Simulation summary

N-for-O substitution in the near-interface region of an a-Al2O3/bixbyite In2O3(001) stack, 2.5 Å inside the bixbyite In2O3 layer, measured from interface 1
functional: HISS
remark: one site in one model; includes a wider rearrangement of the stack; an unsure charge correction; the same calculation in HSE06 missed its lab check
ε(+5/+4) relative to the valence band maximum of bixbyite In2O3: 1.27 eV
ε(+4/0) relative to the valence band maximum of bixbyite In2O3: 2.41 eV